| Compound | Space group | Case | Functional | Result |
|---|---|---|---|---|
| ZrTi3S8 | Cmmm | - | MACE-MPA-0+D3(BJ) (machine-learned potential) | highest zone-centre vibration of the computed cell 395.2 cm⁻¹ |
| ordered Al0.5Ga0.5Te0.5Se0.5 | - | two-dimensional crystal | PET-OMAD-S (machine-learned potential) | highest zone-centre vibration of the computed cell 380.0 cm⁻¹ |
| ordered Ge0.5Sn0.5O2 | C2 | - | DFT (PBEsol) | highest zone-centre vibration of the computed cell 897.9 cm⁻¹ |
| ordered Sn0.5Si0.5C | Cm | - | r2SCAN meta-GGA | highest zone-centre vibration of the computed cell 822.5 cm⁻¹; energy of mixing from SiC and SnC in the P63mc structure 44.29 meV/atom |
| strontium hydride fluoride | F-43m | - | DFT (PBE) | highest zone-centre vibration of the computed cell 905.8 cm⁻¹ |
| TaSbNbVO10 | Pm | - | PET-MAD-S 1.6 (machine-learned potential) | highest zone-centre vibration of the computed cell 980.0 cm⁻¹ |
| ordered Hg0.75Zn0.25S | Amm2 | - | DFT (PBEsol) | highest zone-centre vibration of the computed cell 301.3 cm⁻¹ |
| Hf2GeN2O3 | Cmc2_1 | - | DFT (PBEsol) | highest zone-centre vibration of the computed cell 744.9 cm⁻¹ |
| Cs5Sr2Bi2Sb | I4mm | - | DFT (PBE) | highest zone-centre vibration of the computed cell 107.6 cm⁻¹; energy of mixing from Cs5Sr2Sb3 and Cs5Sr2Bi3 in the I4/mmm structure -3.969 meV/atom |
| Y3LuAl2O9 | P31m | - | MACE-MPA-0 (machine-learned potential) | highest zone-centre vibration of the computed cell 693.7 cm⁻¹ |
| ordered Hf0.5Zr0.5SnO4 | P222 | - | DFT (PBE) | highest zone-centre vibration of the computed cell 698.2 cm⁻¹ |
| zincblende cadmium oxide | - | - | MACE-MPA-0+D3(BJ) (machine-learned potential) | highest zone-centre vibration of the computed cell 458.1 cm⁻¹ |